crystal	system	method	remark	result
gas-phase ion-pair dissociation e⁻ + SF₂Br → SFBr⁺ + F⁻ + e⁻	-	B2GP-PLYP-D3(BJ)//ωB97X-D3(BJ)	not checked against measurements	0 K thermochemical limit for the reaction 8.12 eV
gaseous Co(NMe2)2	name: bis(dimethylamido)cobalt	ωB97M-V without VV10//ωB97X-D3(BJ)	not checked against measurements	static electronic polarizability (αxx + αyy + αzz)/3 16.6 Å³